Calculated properties

4H-SiC (P63mc), Mg on Si's site next to Si on C's site, 4H polytype, charge +3, spin 1/2, on the quasi-cubic site of C and the quasi-cubic site of Si, about Cs symmetry, nucleus: Si with 4 C at 1.86 to 1.89 Å, 2.86 Å from the atom with the most spin, mean of 3 alike | r2SCAN on HSE06 geometries | net spin on the atom (in its Voronoi cell): 0.016 electrons
HfZrO₄ (Pc), W–Al defect pair (W_{Hf}–Al_{Hf}), polar orthorhombic phase, Hf and Zr in alternate (001) planes, charge -2, spin 3/2, about C1 symmetry, nucleus: W with 6 O at 2.07 to 2.17 Å, part of the defect and with the most spin | PBEsol on HSE06 geometries | net spin on the atom (in its Voronoi cell): 1.995 electrons
antiferrodistortive SrTiO₃, Os substituting for Ti, charge +2, spin 1, about C1 symmetry, nucleus: O with 1 Os at 1.88 Å, 1 Ti at 2.12 Å and 2 Sr at 2.71 to 2.79 Å, 1.88 Å from the atom with the most spin, mean of 2 alike | r2SCAN on HSE06 geometries (remark: some of the distortion may be the host's own) | net spin on the atom (in its Voronoi cell): 0.094 electrons
zinc-blende GaP (F-43m), Si on Ga's site next to a vacancy of Ga, charge +1, spin 3/2, about Cs symmetry, nucleus: P with 1 Si at 2.26 Å and 2 Ga at 2.40 Å, 3.87 Å from the atom with the most spin | DD-PBE0 on HSE06 geometries (remark: the ground state is unsure) | net spin on the atom (in its Voronoi cell): 0.267 electrons